Calculated properties

crystal & space group & functional & result & experimental value \\
\hline
NaCl-type KH & - & r²SCAN+rVV10 & net magnetic moment μ 0.00 μB/atom & - \\
α-NaOH & Cmcm & rev-vdW-DF2 & enthalpy of formation -1.39 eV atom⁻¹ & formation enthalpy = -427 kJ/mol (298 K) \\
BaBe4As3 & P4/mmm & r2SCAN meta-GGA & net magnetic moment μ 0.00 μB/atom & - \\
Cu2ZrTeI4 & I4 & DFT (PBEsol) & density 5.91 g/cm³ & - \\